Within r2SCAN-D4/SMD//B3LYP-D4, the aqueous cleavage of the In-P bond of In(OH)2(H2O)-PH2 (a cluster model of InP) by acid hydrolysis with H3O⁺ (6 further explicit waters, etchant at 1 mol/L, hydrolysis) (remark: this method missed its lab check; the change with temperature is unreliable; the metal has fewer neighbors than in many solids, so may react far more easily than its film; the metal may hold too few waters; ωB97M-V's barriers on metals are below measured ones) is found to have a log10 of the Eyring rate per bond in s⁻¹ (80 °C, 1 mol/L of etchant) of 2.1 and a log10 of the Eyring rate per bond in s⁻¹ (160 °C, 1 mol/L of etchant) of 4.0.